First-principles data

With RPBE, we obtain for Si diffusion along the Σ5 (001) twist grain boundary in fcc Ir (remark: the same calculation in r2SCAN missed its lab check) a migration energy of the Si–vacancy pair on Ir sites along [310] of 1.07 eV and a migration energy of the Si–vacancy pair on Ir sites along [$\bar{1}$30] of 1.07 eV.